DFT results

With PET-OMat-S (machine-learned potential), we obtain for Ga on the Zn site in HfPd9Zn2 in P4/mmm, tetragonal (1 out of 4) a substitution energy of -0.66 eV.

Calculations on Sc on the Zn site in IGZO (InGaZnO4) in R3m, rhombohedral (1 out of 4) with DFT-LDA (remark: doubtful: it includes the strain energy of another functional's geometry) yield a substitution energy of -4.17 eV.

Calculations on Sb substituting for V (site 1 of 2) in TaWV2S8 in Pmm2 (1 in 4) with r²SCAN+rVV10 (remark: doubtful) yield a substitution energy of 4.79 eV.

With r²SCAN+rVV10, we obtain for Ga on the Cu site in CuCr2Te4 in I41/amd, tetragonal (1 out of 4) (remark: doubtful: it includes the strain energy of another functional's geometry) a substitution energy of -0.38 eV.

With DFT-LDA, we obtain for As on the Cu site in wurtzite-stannite Cu2CdSiSe4 (1 out of 8) (remark: doubtful: it includes the strain energy of another functional's geometry) a substitution energy of 2.25 eV.

Calculations on As on the Sn site (site 3 of 6) in SiSn in Pm, monoclinic (1 out of 12) with DFT-LDA (remark: doubtful: it includes the strain energy of another functional's geometry) yield a substitution energy of -0.15 eV.

Calculations on Sn on the Ge site in Zr4RhGe in I422, tetragonal (1 out of 4) with GGA-PBEsol yield a substitution energy of 1.11 eV.

Calculations on Au on the Zn site in Y4Ag3Zn in P4/mmm, tetragonal (1 out of 4) with SCAN+rVV10 (remark: doubtful: it includes the strain energy of another functional's geometry) yield a substitution energy of -1.37 eV.

Calculations on Zn on the Ni site in MnRh4NiGa2 in P4/mmm, tetragonal (1 out of 4) with r2SCAN meta-GGA yield a substitution energy of -0.86 eV.

With r²SCAN+SOC, we obtain for Ti substituting for Sc in ScRh2Pt in P4/mmm (1 in 8) (remark: doubtful: it includes the strain energy of another functional's geometry) a substitution energy of 0.11 eV.

Calculations on Lu on the Y site (3-fold site) in Y3InN2 in P63/mmc, hexagonal (1 out of 18) with GGA-PBEsol yield a substitution energy of -0.07 eV.

Calculations on Mn on the Fe site in Zr2FePtSb2 in I-42d, tetragonal (1 out of 4) with BLYP (remark: doubtful: it includes the strain energy of another functional's geometry) yield a substitution energy of 0.48 eV.

Calculations on Ru on the Pt site in Pt2Al3 in P-3m1, trigonal (1 out of 18) with MACE-MPA-0 (machine-learned potential) yield a substitution energy of 1.04 eV.

Calculations on Cd on the Ta site in tantalum monoboride (TaB) in Cmcm, orthorhombic (1 out of 14) with MACE-MPA-0 (machine-learned potential) yield a substitution energy of 4.21 eV.

With DFT-LDA, we obtain for Zn substituting for Al in CoAl2 in P4/mmm (1 in 16) (remark: doubtful: it includes the strain energy of another functional's geometry) a substitution energy of 0.39 eV.

With DFT-LDA, we obtain for Ge on the Al site (4-fold site) in θ-aluminum oxide in C2/m, monoclinic (1 out of 24) (remark: doubtful: it includes the strain energy of another functional's geometry) a substitution energy of 5.87 eV.

With BLYP, we obtain for Co on the Au site in AuTlS2 in P4/mbm, tetragonal (1 out of 8) (remark: doubtful: it includes the strain energy of another functional's geometry) a substitution energy of -0.56 eV.

Calculations on Re on the W site in tungsten(VI) oxide (WO3) in P4/nmm, tetragonal (1 out of 8) with r2SCAN meta-GGA (remark: doubtful: two programs disagree under PBEsol) yield a substitution energy of 2.82 eV.

With DFT-LDA, we obtain for W on the vanadium site in wolframite-type indium vanadate in P2/c, monoclinic (1 out of 4) (remark: doubtful: it includes the strain energy of another functional's geometry) a substitution energy of 0.07 eV.

With HSE06 hybrid DFT, we obtain for Co on the Fe site (next to 1 B, 4 Fe, 1 Nb and 4 Ta) in TaNbFe2B2 in Amm2, orthorhombic (1 out of 10) a substitution energy of -0.50 eV.

Calculations on P on the As site in chalcopyrite cadmium germanium arsenide (1 out of 16) with DFT-LDA (remark: doubtful: it includes the strain energy of another functional's geometry) yield a substitution energy of -0.02 eV.

Calculations on Mn on the Cr site in FrCrN2 in Fd-3m, cubic (1 out of 8) with HSE06 hybrid DFT (remark: doubtful: it includes the strain energy of another functional's geometry) yield a substitution energy of 1.46 eV.

Calculations on Ge substituting for Al in BeLa3AlS7 in P63 (1 in 4) with PET-OMat-S (machine-learned potential) yield a substitution energy of 2.42 eV.

Calculations on Re substituting for Ru (next to 5 As and 1 P) in Ru2As3P in Pm (1 in 8) with GGA-PBEsol yield a substitution energy of 1.35 eV.